First-principles data

We ran r2SCAN on Si: silicon with 3 B added and 4 Si removed, in charge state −1, structure 51e3ad and found that its energy from the start is -0.31 eV.
When Cu: the Cu(111) surface with 2 Si and 2 H added, structure 59b7ce is calculated with r2SCAN, the energy from the start is -1.41 eV.
When WS2: monolayer WS2 with 3 W removed, structure 7bc212 is calculated with PBEsol, the energy from the start is -1.25 eV.
We ran PBEsol on HfO2: polar orthorhombic HfO2 with 1 N and 3 H added, and 1 O removed, in charge state −1, structure ccfd73 and found that its energy from the start is -1.00 eV.
We ran r2SCAN on MoS2: monolayer MoS2 with 2 O and 1 H added, and 1 Mo removed, structure 965eb0 and found that its energy from the start is -4.80 eV.
When GaN: GaN with 1 C, 1 Mg and 1 H added, and 1 Ga and 1 N removed, in charge state −1, structure 44299a is calculated with PBEsol, the energy from the start is -0.40 eV.
When InSe: monolayer InSe with 1 F and 2 O added, structure 6182a0 is calculated with PBEsol, the energy from the start is -4.16 eV.
When Al2O3: α-Al2O3 with 1 C and 1 N added, and 1 Al and 2 O removed, structure 3bba19 is calculated with PBEsol, the energy from the start is -0.14 eV.
When MgO: MgO with 1 B and 2 H added, and 1 Mg removed, in charge state +1, structure f3e6eb is calculated with PBEsol, the energy from the start is -1.81 eV.
We ran r2SCAN on ZrO2: monoclinic ZrO2 with 2 O, 1 Si and 1 H added, and 1 Zr removed, in charge state −1, structure 015c2c and found that its energy from the start is -1.89 eV.
When SiC: 4H-SiC with 3 N added and 1 C removed, structure 419646 is calculated with PBEsol, the energy from the start is -1.19 eV.
We ran PBEsol on SiO2: α-quartz with 1 N and 2 Si added, and 1 O removed, in charge state −1, structure efda2a and found that its energy from the start is -6.08 eV.